When AgSb3 [R-3m] is calculated with r2SCAN+D3(BJ)-ATM, the calculated band-gap energy is 0.0 eV. We ran r2SCAN+rVV10 on CuMg2As2O8 [P-1] (remark: doubtful) and found that its me* is 6.89 mₑ. We ran DFT-PBEsol on In3Ga2P2Sb3 [R3m] and found that its lowest q = 0 optical phonon frequency ν_opt (minus sign if imaginary) is 26.74 cm⁻¹. We ran BEEF-vdW on CsSrH2F [P4/mmm] (under an applied pressure of 1.5 GPa) and found that its cell volume per atom is 22 A^3/atom. We ran MACE-MPA-0 (machine-learned potential) on Ga4Bi2AsSb [P3m1] (remark: without LO-TO splitting) and found that its ω_max(Γ) is 220 cm⁻¹. We ran DFT-r2SCAN on Rh2NiAl3 [P4/mmm] and found that its unit-cell parameter a is 2.961 Å, its c is 8.728 Å, its ρ is 7.499 g/cm3, its average nearest-neighbor distance is 2.537 Å and its mean Ni–neighbor distance (8 nearest neighbors) is 2.500 Å. We ran DFT-PBEsol on Pd3Au [Cmmm] and found that its cell volume per atom is 15 A^3/atom. We ran DD-RSH-CAM on ordered In1.5Al0.5S3 [Cm] (under an applied pressure of 6 GPa) (remark: doubtful: the cell's symmetry or starting geometry may have kept it from a lower structure) and found that its calculated minimum direct band gap is 1.722 eV.